formula & space group & system & theory & remark & result \\
\hline
alpha-Al2O3 & R-3c & Er on Al's site & HSE06 & - & emission linewidth at room temperature for electron capture by the +1 charge state 0.88 eV \\
Ru(OH)* on mixed Ru/Si-terminated RuSi(110) (CsCl structure) & - & - & optB88-vdW//rev-vdW-DF2 & the same calculation in rev-vdW-DF2 missed its lab check & ΔEf (vs. Ru(s), H2O(g), H2(g)) 0.94 eV \\